DFT results

Formula & Symmetry & System & Method & Remark & Result \\
\hline
molybdenum (Mo) & Im-3m & free-standing (100) nanofilm (thickness 1.1 nm), thickness: 7 atomic layers, top-side adsorbate: ordered H at 10.1 atoms/nm², temperature: 300 K, transport direction: [001], partitioning: atomic-sphere projection & DFT (r2SCAN) & - & share of the ballistic conductance (on the adsorbed H) 0.3 %; share of the ballistic conductance (layer 1 from the top) 24.3 %; share of the ballistic conductance (layer 2 from the top) 6.1 %; share of the ballistic conductance (layer 3 from the top) 10.5 %; share of the ballistic conductance (layer 4 from the top) 6.7 %; share of the ballistic conductance (layer 5 from the top) 13.1 % \\
NbSi2 & P6222 & free-standing 0.84 nm diameter [2-1-10] nanowire, 18 atoms per repeat, as Nb6Si12, 300 K, current along the wire, by projection on atomic spheres & DFT (r2SCAN) & partly reconstructed from the ideal cut & share of the ballistic conductance (on the undercoordinated atoms) 95.0 % \\
platinum (Pt) & Fm-3m & unsupported nanowire of diameter 0.98 nm with its axis along [110], made, longitudinal transport at 300 K, 14 atoms per period, from projections onto atom-centered spheres & DFT (PBEsol) & - & share of the ballistic conductance (on the undercoordinated atoms) 67.0 % \\
cobalt disilicide (CoSi$_2$) & Fm-3m & free-standing (100) nanofilm (thickness 3.1 nm), 23 atomic layers thick, Si-terminated top and bottom, current in the [011] direction at 300 K, site-projected within atomic spheres & DFT (r2SCAN) & - & share of the ballistic conductance (layer 7 from the top, Si) 1.7 %; share of the ballistic conductance (layer 8 from the top, Co) 6.5 %; share of the ballistic conductance (layer 9 from the top, Si) 1.8 %; share of the ballistic conductance (layer 10 from the top, Co) 7.0 %; share of the ballistic conductance (layer 11 from the top, Si) 1.8 %; share of the ballistic conductance (layer 12 from the top, Co) 6.5 % \\
osmium (Os) & P6$_3$/mmc & unsupported nanowire of diameter 1.65 nm with its axis along [10-10], made, longitudinal transport at 300 K, 72 atoms per period, from projections onto atom-centered spheres & DFT (r2SCAN) & the k-mesh may miscount a channel & share of the ballistic conductance (on the undercoordinated atoms) 60.0 % \\
cobalt aluminide (CoAl) & Pm-3m & unsupported nanowire of diameter 1.27 nm with its axis along [100], made, 32-atom Al$_{16}$Co$_{16}$ repeat unit, axial transport at 300 K, atomic-sphere projection & DFT (PBEsol) & - & share of the ballistic conductance (on the undercoordinated atoms) 75.0 % \\
nickel disilicide (NiSi$_2$) & Fm-3m & free-standing (111) nanofilm (thickness 0.62 nm), atomic layers: 6, termination: Si on Ni (both surfaces), as-cut outer layer spacing: 0.78 Å, adsorbate: F (ordered, top surface, 8 atoms/nm²), temperature: 300 K, current direction: [10-1], projection: atomic spheres & DFT (r2SCAN) & - & share of the ballistic conductance (layer 6 from the top, Si) 10.1 % \\
ruthenium aluminide (RuAl) & Pm-3m & free-standing (111) nanofilm (thickness 1.12 nm), conduction along [10-1] at 300 K, decomposed by atomic-sphere projection, ordered array of 6.5 hydrogen adatoms per nm² on the upper face of 13 atomic layers ending in aluminum on both sides & DFT (r2SCAN) & - & share of the ballistic conductance (layer 6 from the top, Ru) 15.5 %; share of the ballistic conductance (layer 7 from the top, Al) 0.4 %; share of the ballistic conductance (layer 8 from the top, Ru) 15.4 %; share of the ballistic conductance (layer 9 from the top, Al) 0.4 %; share of the ballistic conductance (layer 10 from the top, Ru) 14.8 %; share of the ballistic conductance (layer 11 from the top, Al) 0.5 % \\
titanium disilicide (TiSi$_2$) & Fddd & free-standing (001) nanofilm (thickness 0.64 nm), a < b < c setting, 3 atomic layers thick, ordered H adlayer of 5.1 atoms/nm² on the top surface, T = 300 K, transport along [1-10], projected onto atomic spheres & DFT (r2SCAN) & - & share of the ballistic conductance (on the adsorbed H) 0.4 %; share of the ballistic conductance (layer 1 from the top, Ti/Si) 34.9 %; share of the ballistic conductance (layer 2 from the top, Ti/Si) 26.2 %; share of the ballistic conductance (layer 3 from the top, Ti/Si) 38.5 % \\
copper (Cu) & Fm-3m & free-standing (111) nanofilm (thickness 2.27 nm), 11 ML, T = 300 K, I ∥ [10-1], atomic-sphere projection & DFT (r2SCAN) & - & share of the ballistic conductance (layer 1 from the top) 9.5 %; share of the ballistic conductance (layer 2 from the top) 8.8 %; share of the ballistic conductance (layer 3 from the top) 9.1 %; share of the ballistic conductance (layer 4 from the top) 9.0 %; share of the ballistic conductance (layer 5 from the top) 9.1 %; share of the ballistic conductance (layer 6 from the top) 9.1 % \\
nickel monosilicide (NiSi) & Pnma & free-standing (001) nanofilm (thickness 0.84 nm), atomic layers: 12, termination: Si on Ni (both surfaces), as-cut outer layer spacing: 0.59 Å, adsorbate: N (ordered, top surface, 5.9 atoms/nm²), temperature: 300 K, current direction: [010], projection: atomic spheres & DFT (r2SCAN) & - & share of the ballistic conductance (layer 12 from the top, Si) 4.4 % \\
tungsten carbide (WC) & P-6m2 & free-standing (10-10) nanofilm (thickness 1.77 nm), 14 atomic layers thick, different top and bottom surfaces, topmost layer C, current flow along [0001] at 300 K, from projections on atom-centered spheres & DFT (r2SCAN) & magnetic here, unlike the bulk, perhaps spuriously; functionals differ widely on its moments; another spin state competes & share of the ballistic conductance (layer 1 from the top, C) 6.9 %; share of the ballistic conductance (layer 2 from the top, W) 9.8 %; share of the ballistic conductance (layer 3 from the top, C) 1.8 %; share of the ballistic conductance (layer 4 from the top, W) 6.5 %; share of the ballistic conductance (layer 5 from the top, C) 1.1 %; share of the ballistic conductance (layer 6 from the top, W) 5.4 % \\
molybdenum disilicide (MoSi$_2$) & I4/mmm & free-standing (001) nanofilm (thickness 0.78 nm), atomic layers: 6, termination: Si on Mo (both surfaces), as-cut outer layer spacing: 1.29 Å, adsorbate: Cl (ordered, top surface, 9.7 atoms/nm²), temperature: 300 K, current direction: [010], projection: atomic spheres & DFT (r2SCAN) & the adsorbed atoms are so close that they probably repel and overlap & share of the ballistic conductance (on the adsorbed Cl) 3.1 %; share of the ballistic conductance (layer 1 from the top, Si) 2.8 %; share of the ballistic conductance (layer 2 from the top, Mo) 42.6 %; share of the ballistic conductance (layer 3 from the top, Si) 1.7 %; share of the ballistic conductance (layer 4 from the top, Si) 1.7 %; share of the ballistic conductance (layer 5 from the top, Mo) 38.3 % \\
niobium arsenide (NbAs) & I4$_1$md & free-standing (001) nanofilm (thickness 2.36 nm), asymmetric slab of 16 atomic layers, Nb-terminated top surface, T = 300 K, transport along the lower-conductance in-plane <100> direction, projected onto atomic spheres & DFT (r2SCAN) & magnetic here, unlike the bulk, perhaps spuriously & share of the ballistic conductance (layer 7 from the top, Nb) 6.3 %; share of the ballistic conductance (layer 8 from the top, As) 0.7 %; share of the ballistic conductance (layer 9 from the top, Nb) 5.7 %; share of the ballistic conductance (layer 10 from the top, As) 1.1 %; share of the ballistic conductance (layer 11 from the top, Nb) 7.2 %; share of the ballistic conductance (layer 12 from the top, As) 1.2 % \\
CuAl2 & I4/mcm & free-standing 0.99 nm thick (110) film, 9 atomic layers, both faces Al-terminated and cut 1.35 Å above the next Al layer, with 4.9 F atoms/nm² adsorbed in an ordered layer on the top face, 300 K, current along [001], by projection on atomic spheres & DFT (r2SCAN) & - & share of the ballistic conductance (layer 6 from the top, Al) 5.1 %; share of the ballistic conductance (layer 7 from the top, Cu) 28.4 %; share of the ballistic conductance (layer 8 from the top, Al) 4.6 %; share of the ballistic conductance (layer 9 from the top, Al) 10.9 % \\
nickel monoaluminide (NiAl) & Pm-3m & unsupported nanowire of diameter 1.29 nm with its axis along [100], made, 32-atom Al$_{16}$Ni$_{16}$ repeat unit, axial transport at 300 K, atomic-sphere projection & DFT (r2SCAN) & - & share of the ballistic conductance (on the undercoordinated atoms) 72.0 % \\